Relaxed structures from a DFT study of these cases:
- N on O's site with added H near the interface of amorphous Al2O3 on amorphous InGa3Zn2O8
- N on O's site near the interface of amorphous Al2O3 on amorphous InGa3Zn2O8

They can include metastable forms and reference structures, such as a clean host or a free molecule. Learned potentials proposed many of the starting structures, and made any amorphous part.

A periodic cell (Al52Ga30HIn10NO157Zn20), relaxed in HSE06:
271
Lattice="11 0 0 0 11 0 0 0 25.3497" pbc="T T T"
Ga 8.361 3.953 0.201
O 7.859 9.366 0.215
O 0.281 9.902 0.273
In 2.521 3.902 0.399
O 5.579 7.202 0.649
Zn 7.535 0.305 0.69
Zn 3.577 0.693 0.683
Ga 5.537 5.25 0.931
Ga 9.582 9.092 0.919
Ga 3.46 7.345 0.968
O 3.682 5.471 1.105
O 8.945 5.509 1.119
O 5.779 3.199 1.175
In 10.983 6.198 1.242
O 1.524 7.72 1.169
O 8.986 2.881 1.57
O 0.347 0.993 1.729
O 2.964 2.316 1.677
Zn 10.933 2.878 1.664
O 3.292 10.129 1.752
Zn 1.45 9.693 1.884
O 8.994 10.549 2.126
O 6.294 0.367 2.195
O 0.731 4.489 2.345
O 9.889 7.817 2.328
Ga 6.072 2.119 2.59
Zn 8.307 6.456 2.734
O 3.952 7.825 2.744
O 6.01 5.546 2.752
Ga 10.308 0.375 3.135
O 7.247 8.034 3.05
Zn 8.692 3.751 3.225
Ga 5.629 7.313 3.334
Ga 2.854 2.031 3.464
Ga 3.876 9.89 3.459
In 7.311 10.029 3.473
O 0.409 9.852 3.605
O 4.683 2.569 3.832
O 7.33 2.493 3.88
Zn 4.8 4.608 3.881
O 0.96 6.752 3.881
Ga 10.726 8.099 3.965
Ga 1.28 4.84 4.069
O 2.908 0.37 4.152
O 10.065 1.851 4.257
O 8.729 5.301 4.271
Zn 2.817 7.144 4.273
O 5.449 9.73 4.384
O 1.782 2.968 4.579
O 3.12 5.226 4.603
O 8.688 10.695 4.916
O 2.991 8.914 5.015
Ga 8.363 1.557 5.141
Zn 1.641 10.341 5.14
O 5.183 7.202 5.159
Ga 5.534 2.497 5.521
O 5.976 4.29 5.572
O 10.071 8.064 5.649
Zn 10.771 2.918 5.848
O 0.561 4.734 5.816
O 6.682 1.15 5.976
Ga 4.631 8.82 5.967
In 7.884 5.031 6.183
O 8.794 2.902 6.431
Zn 4.883 5.828 6.436
In 2.474 3.872 6.501
Zn 10.84 6.395 6.607
O 4.125 2.476 6.714
In 9.24 9.641 6.709
O 0.719 10.31 6.778
O 4.62 10.419 6.977
O 7.225 9.233 7.294
Ga 6.384 10.85 7.252
O 1.027 2.49 7.437
O 9.264 5.769 7.451
O 1.364 7.161 7.539
O 6.41 5.988 7.641
O 3.623 5.113 7.672
Zn 1.605 0.645 7.847
O 4.318 8.058 7.796
Ga 0.979 8.842 7.949
O 9.056 0.347 8.001
Ga 4.56 1.998 8.423
In 8.207 2.258 8.418
O 6.257 1.216 8.571
O 10.209 9.022 8.607
Zn 2.936 6.662 8.678
Ga 3.994 9.789 8.678
In 6.273 7.822 8.784
O 3.32 0.762 8.862
Ga 5.663 4.846 9.035
O 7.302 3.997 9.13
O 2.192 9.572 9.086
Ga 0.484 2.751 9.236
Zn 8.982 5.168 9.241
O 9.771 3.253 9.479
O 0.44 0.877 9.704
O 4.608 3.349 9.654
O 5.569 9.721 9.733
Ga 9.796 10.911 9.705
O 1.722 3.947 9.836
O 5.114 6.312 9.98
O 7.898 7.281 9.967
Ga 9.602 7.934 9.993
O 10.32 6.302 10.28
Zn 6.545 0.356 10.375
Zn 2.292 0.17 10.476
O 8.407 1.031 10.463
O 2.496 6.79 10.604
Ga 3.172 3.374 10.847
O 9.798 9.5 11.055
In 0.962 5.493 11.192
O 3.296 9.845 11.547
In 9.186 2.65 11.609
Ga 4.108 6.569 11.617
N 2.6 1.755 11.676
Zn 7.554 6.302 11.665
O 5.586 1.043 11.942
O 10.978 3.634 11.924
O 3.542 4.739 12.045
O 8.177 4.514 12.12
H 3.42 1.393 12.155
O 5.843 7.029 12.364
Zn 4.91 10.265 12.37
O 10.316 1.155 12.839
Ga 2.227 9.032 12.75
Ga 1.149 1.4 12.878
Ga 9.781 9.068 12.865
O 8.386 7.846 12.969
O 0.537 8.277 13.079
O 3.359 7.61 13.179
O 0.75 5.58 13.326
Ga 6.209 1.952 13.371
O 8.05 2.163 13.593
Al 0.071 4.009 13.645
Ga 6.664 8.112 13.597
O 1.682 10.703 13.592
O 6 3.731 13.686
O 6.261 9.952 13.743
Al 7.848 4.135 13.812
Zn 4.131 4.25 13.754
O 1.228 2.762 14.092
Al 0.694 6.977 14.317
O 9.625 10.04 14.413
Ga 9.425 0.988 14.552
O 9.56 4.063 14.581
O 7.478 5.629 14.795
O 5.466 1.382 15.039
Al 3.692 7.484 14.981
O 4.188 5.715 15.097
O 5.769 7.597 15.168
O 3.328 9.304 15.189
O 10.285 7.256 15.31
Al 1.953 10.447 15.311
Al 6.37 10.858 15.301
O 2.036 6.772 15.393
O 3.28 3.44 15.48
Al 5.872 5.769 15.674
O 7.977 0.378 15.843
Al 8.742 6.482 15.774
O 10.501 1.895 15.903
Al 1.408 2.512 15.858
Al 2.53 5.093 15.917
Al 9.921 8.982 15.858
O 2.28 0.987 16.023
Al 4.767 2.699 16.146
O 0.838 4.259 16.138
O 8.27 8.229 16.116
O 0.585 9.651 16.132
Al 9.852 3.572 16.391
O 5.833 4.105 16.5
O 5.723 9.799 16.522
Al 6.606 8.219 16.778
Al 4.067 9.364 16.84
O 8.134 2.844 16.945
O 9.005 5.159 16.94
O 4.052 7.642 17.032
O 6.735 6.367 17.198
Al 8.006 1.175 17.45
Al 7.359 4.372 17.387
O 4.362 1.91 17.635
O 2.833 10.215 17.618
O 2.679 5.274 17.656
O 1.583 2.52 17.82
Al 2.715 1.036 17.937
Al 1.093 9.598 17.869
O 10.349 3.458 18.232
Al 2.891 6.949 18.169
O 6.593 0.585 18.336
Al 1.214 4.334 18.262
O 1.453 7.938 18.276
O 10.262 9.091 18.263
O 9.411 0.803 18.462
O 6.893 8.521 18.499
O 0.917 0.21 18.638
Al 10.962 1.805 18.579
O 0.166 5.731 18.592
Al 9.528 5.042 18.985
Al 7.307 6.813 18.957
Al 10.793 7.424 19.007
O 7.565 4.751 19.1
O 9.042 6.835 19.116
Al 5.201 1.523 19.196
Al 9.532 10.276 19.388
Al 6.431 10.027 19.461
O 4.728 9.354 19.571
O 3.461 0.922 19.657
O 3.531 6.795 19.784
O 1.925 4.258 20.049
O 6.023 2.878 20.126
O 6.016 6.421 20.103
O 8.038 10.126 20.24
O 0.513 1.905 20.291
Al 1.031 0.164 20.517
Al 6.196 4.673 20.526
O 5.759 0.436 20.624
Al 4.948 7.83 20.59
O 2.135 9.745 20.592
O 9.855 4.69 20.705
O 0.241 7.474 20.718
Al 3.823 10.45 20.672
Al 3.001 5.479 20.807
O 10.483 10.362 20.833
Al 1.379 3.052 21.234
O 4.427 4.573 21.369
Al 6.639 1.784 21.474
Al 1.785 8.148 21.54
O 6.312 8.672 21.462
Al 0.13 5.805 21.568
O 1.896 6.26 21.932
O 3.663 8.251 21.856
Al 7.687 9.59 21.889
O 8.311 2.344 21.961
O 7.243 4.867 22.026
Al 8.917 4.193 22.141
O 2.75 2.443 22.24
O 1.077 0.399 22.308
O 0.527 4.013 22.404
O 3.974 10.938 22.476
Al 4.199 3.369 22.644
Al 10.689 10.184 22.626
O 9.157 9.058 22.732
O 7.175 0.12 22.83
O 5.684 2.428 22.834
O 9.865 6.02 22.803
Al 2.552 0.831 23.049
O 0.88 8.826 23.044
O 5.072 6.424 23.346
Al 6.631 5.784 23.419
Al 8.517 1.387 23.463
Al 4.277 7.938 23.452
Al 5.443 10.836 23.5
Al 9.323 7.474 23.552
O 10.003 0.484 23.891
O 9.312 3.735 23.921
O 7.637 7.13 24
Al 0.077 3.981 24.066
O 5.477 9.16 24.077
O 4.097 3.483 24.402
O 2.965 8.047 24.622
O 2.15 0.567 24.704
Al 5.748 2.586 24.758
O 6.689 4.613 24.811
Al 1.128 8.399 24.781
O 5.156 0.86 24.902
O 7.558 1.912 24.86
O 0.958 5.159 25.015
O 10.333 7.716 24.994
Al 6.645 8.212 25.03
O 0.561 2.606 25.062
Al 0.438 0.763 25.224

A periodic cell (Al52Ga30In10O158Zn20), relaxed in r2SCAN:
270
Lattice="11 0 0 0 11 0 0 0 25.3497" pbc="T T T"
Ga 8.288 3.959 0.241
O 7.848 9.388 0.171
O 5.484 7.078 0.328
O 0.28 9.905 0.291
In 2.461 3.865 0.427
Zn 7.514 0.344 0.713
Zn 3.597 0.723 0.769
Ga 5.494 5.215 0.942
Ga 9.55 9.134 0.924
O 8.834 5.574 1.024
Ga 3.379 7.271 0.96
O 3.635 5.422 1.12
O 5.793 3.251 1.191
O 1.494 7.731 1.164
In 10.919 6.204 1.266
O 8.988 2.929 1.589
O 2.963 2.328 1.749
O 0.321 1.008 1.773
Zn 10.92 2.885 1.766
Zn 1.418 9.667 1.943
O 3.215 10.257 1.925
O 8.943 10.599 2.089
O 6.226 0.426 2.192
O 0.727 4.518 2.345
O 9.801 7.828 2.306
Ga 6.01 2.171 2.651
O 5.972 5.607 2.742
Zn 8.189 6.469 2.706
O 3.929 7.808 2.653
O 7.128 8.121 2.877
Ga 10.22 0.413 3.178
Zn 8.737 3.767 3.296
Ga 5.563 7.372 3.353
Ga 2.752 2.098 3.542
In 7.234 10.092 3.49
O 0.324 9.864 3.614
Ga 3.788 10.14 3.633
O 0.906 6.801 3.799
O 4.609 2.605 3.905
O 7.291 2.578 3.888
Zn 4.76 4.652 3.9
Ga 10.619 8.096 3.956
Ga 1.22 4.924 4.106
O 10.013 1.98 4.202
Zn 2.768 7.223 4.169
O 8.685 5.388 4.258
O 2.751 0.512 4.431
O 5.383 9.912 4.492
O 1.699 3.095 4.626
O 3.093 5.333 4.649
O 8.678 10.798 4.871
O 2.928 8.965 4.961
Ga 8.313 1.656 5.162
O 5.156 7.354 5.161
Zn 1.418 10.212 5.206
Ga 5.397 2.564 5.639
O 5.876 4.347 5.628
O 10.102 8.175 5.68
Zn 10.782 2.97 5.848
O 0.507 4.887 5.881
Ga 4.519 8.929 6.026
O 6.632 1.279 6.067
In 7.861 5.106 6.227
O 8.803 3.003 6.414
Zn 4.82 5.945 6.357
In 2.402 4.075 6.604
Zn 10.836 6.556 6.713
In 9.081 9.67 6.706
O 3.971 2.435 6.88
O 4.415 10.588 7.025
O 1.23 10.444 7.057
Zn 2.421 0.968 7.153
O 7.041 9.322 7.209
Ga 6.224 10.951 7.287
O 1.089 2.508 7.367
O 9.198 6.006 7.499
O 6.348 6.202 7.567
O 3.701 5.22 7.745
O 1.337 7.309 7.688
O 4.134 8.221 7.813
O 9.055 0.394 7.962
Ga 1.05 9.01 8.202
In 8.139 2.26 8.392
O 10.184 9.103 8.576
O 6.218 1.209 8.707
Ga 4.577 2.054 8.655
O 7.217 4.093 8.831
Zn 2.925 6.774 8.757
In 6.189 7.956 8.755
Ga 3.883 9.906 8.807
Ga 5.58 4.993 8.861
O 3.287 0.81 9.044
Ga 0.467 2.721 9.13
Zn 8.934 5.098 9.159
O 9.738 3.273 9.378
O 4.673 3.52 9.715
O 1.666 4.077 9.696
O 2.181 9.498 9.681
O 5.469 9.73 9.734
Ga 9.784 10.938 9.676
O 0.308 1.021 9.906
O 4.91 6.435 9.876
Ga 9.44 8.003 9.901
O 7.701 7.544 10.087
O 9.928 6.312 10.409
Zn 6.506 0.185 10.539
Zn 2.06 0.458 10.548
O 8.35 0.966 10.482
O 2.041 7.003 10.6
Ga 3.185 3.838 10.735
O 9.832 9.504 11.018
In 0.692 5.509 11.069
O 2.737 2.222 11.547
In 9.271 2.466 11.614
Ga 2.069 8.672 11.575
Zn 7.888 6.24 11.664
Ga 4.476 6.663 11.658
O 10.902 3.67 11.807
O 5.517 0.601 12.115
O 8.177 4.355 12.093
O 3.588 5.027 12.071
O 3.795 8.312 12.179
O 2.249 10.602 12.293
O 6.105 6.759 12.504
Ga 9.885 9.025 12.789
O 3.37 2.064 12.891
O 0.675 8.323 12.924
Zn 4.396 10.086 12.887
O 10.568 1.088 12.973
O 8.54 7.737 13.032
Ga 1.488 1.204 13.224
O 0.708 5.613 13.215
Ga 6.133 1.734 13.372
Al 0.027 4.039 13.511
O 8.064 2.013 13.6
Zn 4.013 3.889 13.607
Ga 6.783 8.052 13.606
O 5.962 3.535 13.689
Al 7.795 3.965 13.763
O 6.345 9.808 13.883
O 1.232 2.931 14.011
Al 0.835 7.03 14.155
O 9.705 9.955 14.376
Ga 9.504 0.905 14.549
O 9.584 4.074 14.574
O 7.495 5.458 14.802
O 3.43 9.163 14.759
O 1.954 0.771 15.043
O 5.51 1.239 15.149
O 4.216 5.64 15.105
O 2.16 6.761 15.25
O 10.418 7.163 15.188
O 5.812 7.475 15.22
Al 3.855 7.499 15.28
Al 6.443 10.729 15.382
Al 2.218 10.144 15.504
O 3.285 3.287 15.562
Al 5.904 5.619 15.638
Al 8.909 6.281 15.586
Al 1.449 2.44 15.713
Al 9.969 8.837 15.727
O 8.073 0.249 15.898
O 10.56 1.861 15.911
Al 2.604 5.037 15.865
O 8.376 8.021 16.088
O 0.663 9.458 16.129
Al 4.812 2.576 16.186
O 0.915 4.221 16.218
Al 9.907 3.516 16.361
O 5.865 3.974 16.524
O 5.785 9.663 16.601
Al 6.719 8.082 16.756
O 8.216 2.776 16.946
O 9.074 5.105 16.941
O 3.978 7.742 17.122
O 6.705 6.228 17.245
O 2.909 10.377 17.21
Al 7.408 4.305 17.362
Al 8.064 1.104 17.461
O 1.658 2.26 17.615
O 2.731 5.275 17.633
Al 4.353 9.405 17.566
O 4.38 1.784 17.708
Al 1 9.494 17.877
Al 1.22 4.327 18.144
Al 2.779 0.986 18.175
O 10.483 3.404 18.221
Al 2.938 6.894 18.277
O 6.67 0.515 18.381
O 1.539 7.937 18.409
O 10.284 9.024 18.358
O 9.501 0.732 18.451
Al 0.037 1.711 18.482
O 6.926 8.408 18.508
O 1.041 0.086 18.646
O 0.208 5.725 18.582
Al 9.578 4.971 18.965
Al 7.327 6.704 18.953
O 7.647 4.593 19.097
Al 10.781 7.372 19.079
O 9.055 6.748 19.171
Al 5.291 1.391 19.252
O 4.652 9.504 19.283
Al 9.55 10.246 19.436
Al 6.461 9.849 19.563
O 3.456 0.851 19.803
O 3.648 6.705 19.876
O 1.95 4.171 19.985
O 6.12 6.242 20.147
O 0.586 1.836 20.212
O 6.104 2.712 20.197
O 8.073 10.131 20.286
Al 1.078 0.112 20.548
Al 6.3 4.487 20.506
O 2.146 9.685 20.61
O 5.727 0.276 20.661
O 9.921 4.638 20.696
Al 3.022 5.347 20.796
O 0.228 7.42 20.788
Al 3.875 10.303 20.788
O 10.519 10.335 20.861
Al 5.073 7.399 21.02
Al 1.382 2.994 21.206
O 6.311 8.706 21.219
O 4.458 4.455 21.358
Al 6.703 1.585 21.579
Al 0.162 5.749 21.605
Al 1.782 8.13 21.561
O 3.715 8.393 21.844
O 1.959 6.219 21.916
Al 7.67 9.596 21.926
O 8.367 2.298 21.962
O 7.285 4.787 22.028
Al 8.952 4.145 22.103
O 2.736 2.401 22.241
O 1.08 0.39 22.332
O 0.564 3.974 22.405
Al 4.208 3.268 22.637
O 3.963 10.926 22.563
O 9.15 9.042 22.745
Al 10.678 10.198 22.663
O 7.097 0.088 22.802
O 9.868 5.927 22.847
O 5.192 6.632 22.782
O 5.686 2.333 22.862
Al 2.541 0.819 23.103
O 0.877 8.819 23.054
Al 6.624 5.776 23.345
Al 9.33 7.437 23.546
Al 4.277 8.005 23.484
Al 8.761 1.716 23.605
Al 5.442 10.886 23.567
O 10.052 0.536 23.948
O 9.337 3.568 23.907
O 7.614 7.131 23.921
Al 0.099 3.985 24.078
O 5.51 9.17 24.051
O 4.085 3.49 24.388
O 2.938 7.982 24.592
O 6.619 4.597 24.715
O 2.171 0.565 24.767
Al 5.744 2.61 24.772
Al 1.09 8.392 24.797
O 7.555 1.963 24.885
O 5.163 0.88 24.983
O 0.927 5.208 25.001
O 10.314 7.718 24.985
Al 6.67 8.208 25.02
O 0.603 2.627 25.095
Al 0.463 0.769 25.3
